Calculated properties

When emplectite (BiCuS2) is calculated with r2SCAN+rVV10, the density is 6.48 g/cm³, the energy above competing phases is -3 meV/atom and the cohesive energy is 3.58 eV/atom. In the lab, BiCuS2 (Pnma) shows a density of 6.38 g/cm³ (emplectite, 298 K, specific gravity).
We ran LDA against the same structure on β-Cl4Th (compare: structure) and found that its energy in LDA above the lower structure in its try's report is 15 meV per atom.
When Mo2O7Tl2 [P-1] is calculated with G0W0 with spin-orbit coupling, the calculated band gap is 4.96 eV.
When BrMg2P [I-42d] is calculated with DD-r2SCANH with spin-orbit coupling, the excess of the least direct gap over the band gap by DD-r2SCANH is 0.18 eV.